First-principles data

Formula, Space group, System, Functional, Remark, Result, expt.
rhombohedral BiAlO3, R3c, at 2.5 GPa, DFT (PBEsol), -, lowest ω_opt(Γ) (< 0 if imaginary) 83.76 cm^-1, -
trigonal Al₄TeSeS₂, P3m1, under 1.5 GPa, r2SCAN+D3(BJ), -, relative volume variation -4.468 %, -
LiCuGa2S4, Ama2, -, PBE+D3(BJ), doubtful: it includes the strain energy of another functional's geometry, ΔE relative to the I-4 configuration 53.70 meV atom⁻¹, -
NbW2Ta, P2/m, -2.4% biaxial strain in the (001) plane, DFT (r2SCAN), -, "DOS near EF (about ±0.2 eV) 0.646 states/eV per atom; Fermi-surface average of vF 6.167 10⁵ m/s; average in-plane normal stress (+ tensile, − compressive) -7.006 GPa", -
3C-SiC, F-43m, -, Vashishta (force field), -, E − E(R3m) -7.24 meV atom⁻¹, -
tetragonal Ca₂NbSnO₆, P4/mmm, -, DFT (LDA), -, calculated Eg 0.00 eV, -
NaIn, Fd-3m, -, DFT (PBEsol), doubtful: it includes the strain energy of another functional's geometry, E − E(C2/m) -77.37 meV atom⁻¹, -
tetragonal CuGaO₂, I4mm, under 12 GPa, r2SCAN+D3(BJ), -, unit-cell edge length a 3.856 Å; unit-cell edge length c 5.822 Å; ρ_calc 6.341 g/cm³; average nearest-neighbor distance 1.942 Å; shortest center-to-vertex distance in the Cu coordination polyhedron 1.933 Å; longest Cu–X distance (X = first-shell neighbor) 1.933 Å, CuGaO2 (R-3m) at ambient pressure: density = 6.034 g/cm³ (X-ray)
trigonal GaAlAsSb, P3m1, -, PBE+D3, doubtful: the gap is so narrow that the bands may be inverted, conduction-band effective mass 0.07 m0, -
Ba3ZrTi2O9, Cmm2, at 10 GPa, DFT (PBEsol), -, unit-cell edge length a 5.611 Å; b 16.84 Å; unit-cell edge length c 4.039 Å; ρ_calc 6.467 g/cm³; average nearest-neighbor distance 2.090 Å; shortest center-to-vertex distance in the Ba coordination polyhedron 2.730 Å, -
monoclinic ScTaO₄, P2₁, -, DFT (PBE), -, volume per atom 11.0 Å^3/atom, -
rhombohedral ZrSi₄C₅, R3m, -, DFT (PBE), -, volume per atom 11.6 Å^3/atom, -